Simulation summary

At the r2SCAN+U level, K2CoV2O7 (P-421m) (temperature: 100) (remark: without scattering by spins) shows a r2SCAN+U Boltzmann-transport lattice thermal conductivity κl along the highest-κ direction at 100 K of 3.01 W/m·K, an orientation-averaged κph at 100 K with all elements monoisotopic (Boltzmann transport, r2SCAN with a Hubbard U correction) of 2.55 W/m·K, an a-axis lattice thermal conductivity κ_lat at 100 K (r2SCAN+U, phonon BTE) of 3.01 W/m·K, a b-axis lattice thermal conductivity κl at T = 100 K from Boltzmann transport theory at the r²SCAN+U level of 3.01 W/m·K and a lattice thermal conductivity along the c axis at 100 K (BTE, r2SCAN+U) of 1.60 W/m·K.